Calculated properties

Calculations on La2Y2In2O (space group I4/mmm, tetragonal) with HSE06 yield a formation energy of -1.31 eV per atom.